Computed values

Calculations on Cs3Nb2I9 [P63/mmc] with r2SCAN+rVV10 yield a basal-plane hole effective mass of 2.0 m0.

Calculations on KNa2InF6 [R3] with DFT-r2SCAN yield a basal-plane hole effective mass of 36 m0.